Calculated properties

The reaction Zr* + 4 F* + Hhfac(g) → Zr vacancy + ZrF3(hfac)(g) + HF(g) at a top Zr atom (originally bonded to 6 F) on (100)-oriented β-ZrF4 surface (1.54 nm^2 surface supercell) was studied in rev-vdW-DF2//r2SCAN+rVV10 (remark: r2SCAN+rVV10 missed its lab check on which materials etch), where its overall energy of reaction per atom etched equals 2.59 eV. Within HSE06-D3(BJ)//r2SCAN+rVV10, the reaction Al* + 3 F* + Ga(NMe2)3(g) → Al vacancy + AlF2(NMe2)(g) + GaF(NMe2)2(g) at a top Al atom (originally bonded to 3 O and 3 F) on fluorinated α-Al2O3 (0001) surface with an F coverage of 15.3 nm⁻² (1.37 nm^2 surface supercell) (remark: r2SCAN+rVV10 missed its lab check on which materials etch) is found to have an overall energy of reaction per atom etched of 4.75 eV.